{"formula": "4H-silicon carbide", "case": "Hg_{Si} center, 4H polytype, charge 0, spin 1, on the hexagonal site of Si, about Cs symmetry, nucleus: Si with 4 C at 1.86 to 1.89 Å, 3.8 Å from the atom with the most spin, mean of 2 alike", "xc": "HSE06", "remark": "rough, as it's sensitive to the k-mesh; the isotropic part lacks core polarization", "isotropic part of the ²⁹Si hyperfine tensor [MHz]": 12.3, "anisotropic part b of the silicon-29 hyperfine interaction (where A∥ = a + 2b) [MHz]": -0.66}